Compound & Space group & Functional & ΔE$_{f}$ [eV/atom] \\
\hline
PdNi$_{3}$Ti$_{4}$ & R$\bar{3}$m & DFT-r2SCAN & -0.36 \\
SnCr$_{2}$Tl$_{2}$Se$_{6}$ & C2/m & r2SCAN+rVV10 & -0.66 \\
VCs$_{2}$Se$_{3}$ & Cmcm & r2SCAN+rVV10 & -1.28 \\
Cr$_{2}$Zr$_{2}$Si$_{2}$C & C2/m & DFT-r2SCAN & -0.58 \\
ZnCo$_{5}$Ti$_{2}$B$_{2}$ & P4/mbm & DFT-r2SCAN & -0.43 \\
Al$_{2}$Ir$_{2}$CoCrZr$_{2}$ & P$\bar{4}$m2 & DFT-r2SCAN & -0.75 \\
Ba4Ir2CuZn & P-6m2 & r2SCAN+rVV10 & -0.21 \\
TaAgS$_{3}$ & P2$_{1}$/m & r2SCAN+rVV10 & -0.76 \\